Calculated properties

Calculations on a freestanding sheet of Bi2S3 (in the Bi2Se3 lattice) with DFT (PBE) yield a mean nearest-neighbour distance of 2.824 Å, a thickness d from the bottommost to the topmost atom of 6.401 Å and an average distance from the S site to its first coordination shell of 2.901 Å.
Calculations on WReS4 [P-6m2] (in the TiReS4 lattice) with rev-vdW-DF2 yield a mean nearest-neighbour distance of 2.417 Å and an avg. NN distance at the W site (6 neighbors) of 2.438 Å.
With rev-vdW-DF2, we obtain for a freestanding sheet of ordered Sn0.5Ge0.5Se (biaxial in-plane strain ε = +3.6%) a mean nearest-neighbour distance of 2.618 Å, a thickness d from the bottommost to the topmost atom of 8.305 Å and a shortest Sn–neighbor distance in the first coordination shell of 2.736 Å.
Calculations on CuMnO2 [P-1] (in the NaMnO2 lattice) with DFT (PBEsol) (remark: doubtful: the cells may differ in a second way, such as a distortion that only some of them made, so their differences needn't come from the stated change) yield a mean nearest-neighbour distance of 1.972 Å and an avg. NN distance at the Cu site (6 neighbors) of 2.361 Å.
Calculations on Sn4S5Se3 [Cm] (+1.6% uniaxial strain along [100], other dimensions held) with DFT (PBEsol) yield a mean nearest-neighbour distance of 2.614 Å, a shortest Sn–neighbor distance in the first coordination shell of 2.584 Å and a distance from tin to the furthest atom in its first coordination sphere of 2.709 Å.
Calculations on Fe3CoNi2 [C2/m] (+2% strain along [001], no Poisson relaxation) with DFT (PBE) yield a mean nearest-neighbour distance of 2.501 Å, a shortest Ni–neighbor distance in the first coordination shell of 2.496 Å and a distance from nickel to the furthest atom in its first coordination sphere of 2.575 Å.
Calculations on a freestanding sheet of BiSbSeTe2 (uniaxially strained in-plane by +3.2%, normal to a shortest lattice vector, remaining dimensions unchanged) with DFT (PBE) yield a mean nearest-neighbour distance of 3.047 Å, a thickness d from the bottommost to the topmost atom of 7.077 Å, a shortest Bi–neighbor distance in the first coordination shell of 3.066 Å and a distance from bismuth to the furthest atom in its first coordination sphere of 3.140 Å.
Calculations on HfPtS4 [P2/m] ((100) in-plane biaxial strain of -3.6%, no out-of-plane cell relaxation) with PBE+D3(BJ) yield a mean nearest-neighbour distance of 2.425 Å, a shortest S–neighbor distance in the first coordination shell of 2.395 Å and a distance from sulfur to the furthest atom in its first coordination sphere of 2.507 Å.
With DFT-LDA, we obtain for ordered NiSi0.25Ge0.75 [Pm] (+1.2% shear deformation between [001] and [100]) a mean nearest-neighbour distance of 2.289 Å, a shortest Ge–neighbor distance in the first coordination shell of 2.287 Å and a distance from germanium to the furthest atom in its first coordination sphere of 2.795 Å.
Calculations on PbSi3 [P-4m2] (on the lattice of SnSi3) with DFT (PBEsol) yield a mean nearest-neighbour distance of 2.421 Å and an avg. NN distance at the Pb site (4 neighbors) of 2.585 Å.
With PBE+D3(BJ), we obtain for CaSe2 [I4/mmm] (+3% strain along [001], no Poisson relaxation) a mean nearest-neighbour distance of 2.649 Å, a shortest Se–neighbor distance in the first coordination shell of 2.462 Å and a distance from selenium to the furthest atom in its first coordination sphere of 2.462 Å.
With r2SCAN meta-GGA, we obtain for Pb2ZrSnSe6 [Cm] (+2.25% shear deformation between [100] and [010]) a mean nearest-neighbour distance of 2.595 Å, a shortest Sn–neighbor distance in the first coordination shell of 2.479 Å and a distance from tin to the furthest atom in its first coordination sphere of 2.634 Å.
Calculations on V4W4SnSi3 [P-43m] (in the V4Co4SnSi3 lattice) with DFT (PBE) yield a mean nearest-neighbour distance of 2.350 Å and an avg. NN distance at the W site (8 neighbors) of 2.392 Å.
With DFT (PBE), we obtain for Pb2TiSiO6 [P4/mmm] (in the Ca2TiSiO6 lattice) a mean nearest-neighbour distance of 1.986 Å and an avg. NN distance at the Pb site (12 neighbors) of 2.656 Å.
Calculations on Li2TaOsO6 [R3] (+2.4% biaxial strain in the (0001) plane, other dimensions held) with DFT (PBE) yield a mean nearest-neighbour distance of 2.005 Å, a shortest Li–neighbor distance in the first coordination shell of 2.109 Å and a distance from lithium to the furthest atom in its first coordination sphere of 2.114 Å.
With DFT (PBEsol), we obtain for Li4Mg2SiSn [Cmm2] (+2% strain along [001], no Poisson relaxation) a mean nearest-neighbour distance of 2.727 Å, a shortest Si–neighbor distance in the first coordination shell of 2.787 Å and a distance from silicon to the furthest atom in its first coordination sphere of 3.491 Å.
With DFT (PBEsol), we obtain for SrMnO3 [C2221] (+3% biaxial strain in the (001) plane, other dimensions held) (remark: not the ground state) a mean nearest-neighbour distance of 2.007 Å, a shortest O–neighbor distance in the first coordination shell of 1.854 Å and a distance from oxygen to the furthest atom in its first coordination sphere of 1.979 Å.
Calculations on MnPS3 [C2/m] ((001) in-plane biaxial strain of +1%, no out-of-plane cell relaxation) with rev-vdW-DF2 yield a mean nearest-neighbour distance of 2.156 Å, a shortest S–neighbor distance in the first coordination shell of 2.049 Å and a distance from sulfur to the furthest atom in its first coordination sphere of 2.050 Å.
Calculations on a freestanding sheet of NbWS4 (biaxial in-plane strain ε = +1%) with DFT (PBEsol) yield a mean nearest-neighbour distance of 2.417 Å, a thickness d from the bottommost to the topmost atom of 3.108 Å, a shortest Nb–neighbor distance in the first coordination shell of 2.444 Å and a distance from niobium to the furthest atom in its first coordination sphere of 2.471 Å.
Calculations on TiPtPd2Ge2 [P2/m] (in the ZrPtPd2Ge2 lattice) with DFT (PBE) yield a mean nearest-neighbour distance of 2.658 Å and an avg. NN distance at the Ti site (11 neighbors) of 2.857 Å.
Calculations on a freestanding sheet of C (biaxial in-plane strain ε = +4.8%) with DFT (PBE) yield a mean nearest-neighbour distance of 1.492 Å, a thickness d from the bottommost to the topmost atom of 0.000 Å, a shortest C–neighbor distance in the first coordination shell of 1.492 Å and a distance from carbon to the furthest atom in its first coordination sphere of 1.492 Å.
With r2SCAN meta-GGA, we obtain for Pb3HfSn2O9 [Cmmm] (in the Pb3HfTi2O9 lattice) a mean nearest-neighbour distance of 2.154 Å and an avg. NN distance at the Sn site (6 neighbors) of 1.999 Å.
With DFT (PBE), we obtain for Cs2Sn2Cl3Br3 [P-4m2] (+3.6% uniaxial strain along [100], other dimensions held) a mean nearest-neighbour distance of 3.128 Å, a shortest Cs–neighbor distance in the first coordination shell of 4.000 Å and a distance from cesium to the furthest atom in its first coordination sphere of 4.262 Å.
Calculations on a freestanding sheet of Mo2ZrSe6 with DFT (PBEsol) yield a mean nearest-neighbour distance of 2.559 Å, a thickness d from the bottommost to the topmost atom of 3.593 Å, an a of 3.385 Å, a unit-cell parameter b of 17.88 Å and an avg. NN distance at the Mo site (6 neighbors) of 2.571 Å.
With DFT (PBEsol), we obtain for CoFeB [Ima2] ((001) in-plane biaxial strain of +1.6%, no out-of-plane cell relaxation) a mean nearest-neighbour distance of 2.124 Å, a shortest B–neighbor distance in the first coordination shell of 2.107 Å and a distance from boron to the furthest atom in its first coordination sphere of 2.164 Å.
Calculations on Ga6P2AsSb3 [P3m1] (+1.5% shear deformation between [0001] and [11-20]) with DFT (PBEsol) yield a mean nearest-neighbour distance of 2.471 Å, a shortest Ga–neighbor distance in the first coordination shell of 2.356 Å and a distance from gallium to the furthest atom in its first coordination sphere of 2.654 Å.
Calculations on α-Si3N4 [P31c] (+1.6% uniaxial strain along [0001], other dimensions held) with DFT (PBEsol) yield a mean nearest-neighbour distance of 1.741 Å, a shortest N–neighbor distance in the first coordination shell of 1.738 Å and a distance from nitrogen to the furthest atom in its first coordination sphere of 1.765 Å.
With PBE+D3(BJ), we obtain for Ta2WMoS8 [Cm] (+4.5% shear deformation between [010] and [100]) a mean nearest-neighbour distance of 2.418 Å, a shortest W–neighbor distance in the first coordination shell of 2.415 Å and a distance from tungsten to the furthest atom in its first coordination sphere of 2.426 Å.
Calculations on orthorhombic Cu2ZnSiS4 ((001) in-plane biaxial strain of -3.6%, no out-of-plane cell relaxation) with DFT (PBEsol) yield a mean nearest-neighbour distance of 2.155 Å, a shortest S–neighbor distance in the first coordination shell of 2.109 Å and a distance from sulfur to the furthest atom in its first coordination sphere of 2.285 Å.
With rev-vdW-DF2, we obtain for InPbSe [R-3m] (on the lattice of InPbTe) a mean nearest-neighbour distance of 2.843 Å and an avg. NN distance at the Se site (3 neighbors) of 2.791 Å.
With DFT (PBE), we obtain for ordered AlAs0.4Sb0.6 [R3m] (in the Ga5As2Sb3 lattice) a mean nearest-neighbour distance of 2.578 Å and an avg. NN distance at the Al site (4 neighbors) of 2.617 Å.
With rev-vdW-DF2, we obtain for ordered CrS0.5Se0.5 [P4mm] (in the Fe2SSe lattice) a mean nearest-neighbour distance of 2.326 Å and an avg. NN distance at the Cr site (8 neighbors) of 2.457 Å.